DFT results

We ran r²SCAN on tetragonal Zr₂MnFe (P4/mmm, #123) and found that its worst-axis ρ0λ is 7.85 ×10⁻¹⁶ Ω m² and its transport spin polarization is 19 %. We ran r2SCAN+U on FeCmO3 (Pnma) and found that its Fe-site μ_spin magnitude (incl. SOC) is 3.93 Bohr magnetons and its abs(ms) on Cm (SOC) is 6.19 Bohr magnetons. When orthorhombic Au₂O(TeO₃)₂ (Pba2, #32) is calculated with r2SCAN+rVV10, the B/G ratio is 2.16, the speed of longitudinal sound waves is 3.00 km/s, the transverse sound velocity is 1.61 km/s, the Debye sound velocity vD is 1.79 km/s, the TD is 218 K and the lower limit of lattice thermal conductivity is 0.58 W/m-K. We ran r²SCAN on Ni2IrPt3 (Cmmm) and found that its Ir-site μ_spin magnitude (incl. SOC) is 0.23 Bohr magnetons, its Pt-site μ_spin magnitude (incl. SOC) is 0.26 Bohr magnetons and its net μ_spin (SOC) is 2.57 μB per formula unit. When tetragonal AgCd₂InSe₄ (I4̄2m, #121) is calculated with r2SCAN+rVV10 shifted to the HSE06 gap, the ordinary index no at 589 nm (E ⊥ c) is 2.79 and the refractive index nc at 589 nm is 2.72. When orthorhombic RbAgBrCl (Cmcm, #63) is calculated with r2SCAN+rVV10 shifted to the HSE06 gap, the direct optical absorption onset E_onset at 1 μm⁻¹ is 3.99 eV, the theoretical offset of the absorption onset above the band gap is 0.83 eV, the direct optical absorption onset E_onset at 10 μm⁻¹ is 4.62 eV, the absorption coefficient at 589 nm from direct transitions is 0.00 per μm and the ideal solar cell efficiency for a 0.5 μm thick absorber with direct absorption only is 0.1 %. We ran r²SCAN on monoclinic Na₂Cu(CO₃)(PO₄) (P2₁/m, #11) and found that its EFG tensor eigenvalue Vzz for Na is 0.87 ×10²¹ V/m², its EFG asymmetry parameter η at the Na site is 0.96, its magnitude of CQ(Na) is 2.20 MHz, its highest pure quadrupole resonance frequency of sodium is 1.26 MHz, its EFG tensor eigenvalue Vzz for Cu is 4.21 ×10²¹ V/m² and its EFG asymmetry parameter η at the Cu site is 0.48. When Rb3Pu2ZrSe6 (C2/m) is calculated with r2SCAN+rVV10, the plasma energy is 0.58 eV, the root-mean-square Fermi velocity is 0.97 ×10⁵ m/s, the ρ·λ is 166 ×10⁻¹⁶ Ω m², the min. plasma freq. is 0.32 eV, the ωp,max is 0.71 eV and the resistivity × MFP along the best axis is 102 ×10⁻¹⁶ Ω m². When Mn2GaAl (Pmmm) is calculated with r²SCAN, the CIELAB lightness L* is 74, the redness (a*) is 1, the CIELAB yellow-blue coordinate b* is 1 and the C* (CIELAB color) is 2. When La17Al4Ge9N33 (F-43m) is calculated with HSE, the theoretical smallest direct band-gap energy Eg,dir is 2.83 eV and the theoretical band gap including spin-orbit coupling is 2.83 eV. When orthorhombic V(CN₂)F (Cmcm, #63) is calculated with r2SCAN+rVV10 shifted to the HSE06 gap, the index of refraction along a at a wavelength of 589 nm is 2.11, the RI at 589 nm (along b) is 2.65 and the refractive index nc at 589 nm is 2.72. When cubic MoRu₂Zn (Fm3̄m, #225) is calculated with r²SCAN, the imaginary part of the dielectric constant due to interband transitions at 0.5 eV is 6.1, the imaginary part of the dielectric constant due to interband transitions at 0.75 eV is 17, the imaginary part of the dielectric constant due to interband transitions at 1 eV is 29, the imaginary part of the dielectric constant due to interband transitions at 1.25 eV is 30, the imaginary part of the dielectric constant due to interband transitions at 1.5 eV is 42 and the imaginary part of the dielectric constant due to interband transitions at 2 eV is 51. We ran r²SCAN on Mg2AgSn (P4/mmm) and found that its plasma energy is 8.48 eV, its root-mean-square Fermi velocity is 13.2 ×10⁵ m/s, its ρ·λ is 9.58 ×10⁻¹⁶ Ω m², its min. plasma freq. is 8.19 eV, its ωp,max is 8.62 eV and its resistivity × MFP along the best axis is 9.40 ×10⁻¹⁶ Ω m². When rock-salt tin antimonide (Fm3̄m, #225) is calculated with r2SCAN+rVV10, the unscreened free-electron (Drude) plasma energy is 8.78 eV, the lowest-energy plasmon is 4.96 eV, the interband absorption edge is 0.61 eV, the width Δ(ħω) of the transparency band above the plasmon is 0.00 eV, the quasi-static Q_LSPR (−ε1/ε2) at 633 nm is 1.3 and the solar energy absorption of an opaque layer is 16 %. We ran r²SCAN on tetragonal LaRh₂Al₂ (I4/mmm, #139) and found that its 5d orbital population per La atom (occupied states) is 2.0, its occupied La 5d band center relative to the Fermi level is -2.59 eV, its 4f orbital population per La atom (occupied states) is 0.2, its occupied La 4f band center relative to the Fermi level is -2.06 eV, its 4d orbital population per Rh atom (occupied states) is 8.5 and its occupied Rh 4d band center relative to the Fermi level is -2.69 eV. We ran r2SCAN+U on VAsO2Br (P21/m) and found that its E_hull is 241 meV/atom and its density is 4.81 g/cm³. When orthorhombic CaNi₂Al₅ (Immm, #71) is calculated with r²SCAN, the worst-axis ρ0λ is 17.3 ×10⁻¹⁶ Ω m². We ran r2SCAN+rVV10 on rhombohedral ordered Hf₀.₇₅Ti₀.₂₅S₂ (R3̄m, #166) and found that its theoretical Eg is 0.85 eV. We ran r²SCAN on cubic CaMgIr₄ (F4̄3m, #216) and found that its plasma energy is 3.98 eV, its root-mean-square Fermi velocity is 4.46 ×10⁵ m/s, its ρ·λ is 15.4 ×10⁻¹⁶ Ω m² and its transport spin polarization is 35 %. When cubic LiCu₃TiS₄ (P4̄3m, #215) is calculated with r2SCAN + spin-orbit coupling, the VB split-off energy is 0.056 eV, the VB spin splitting is 0.00 meV and the conduction-band spin splitting Δc is 0.00 meV. We ran r2SCAN+rVV10 shifted to the HSE06 gap on monoclinic K₂NpPu₂S₆ (C2/m, #12) and found that its n∞ is 2.33, its optical permittivity ε_opt is 5.42, its RI at 589 nm is 2.90, its long-wavelength Δn is 0.465, its birefringence (λ = 589 nm) is 1.216 and its direct optical absorption onset E_onset at 1 μm⁻¹ is 1.99 eV. We ran r²SCAN on orthorhombic CaFe₂Ge₃ (Cmcm, #63) and found that its maximum integrated spin magnetization within an atomic sphere is 2.28 Bohr magnetons and its stabilization energy of the best altermagnetic state over the best competing magnetic state is -287 meV per magnetic atom. We ran r²SCAN on tetragonal TiTaCrRh (P4mm, #99) and found that its elastic constant C11 is 362 GPa, its elastic constant C12 is 152 GPa, its elastic constant C13 is 139 GPa, its elastic constant C33 is 375 GPa, its elastic constant C44 is 47.6 GPa and its elastic constant C66 is 62.7 GPa. When orthorhombic La₃Pd₂Pt₂Ge₄ (Immm, #71) is calculated with r²SCAN, the average QTAIM atomic volume of La is 22.0 Å^3, the average QTAIM atomic volume of Pd is 23.8 Å^3, the average QTAIM atomic volume of Pt is 21.5 Å^3 and the average QTAIM atomic volume of Ge is 19.7 Å^3.